We ran r2SCAN+rVV10 on K/Nb co-doped perovskite CaTiO3 (1 K_Ca + 1 Nb_Ti per 8 f.u.) (single SQS, zero stress, space group P1, pseudocubic axes with a ≤ b ≤ c) (remark: not checked against measurements; the perovskite cell's tilts and polarity may come from its cation order) and found that its average cation–anion–cation bond angle between linked octahedra is 156.3 ° and its largest deviation of α, β or γ from 90° is 0.7 °.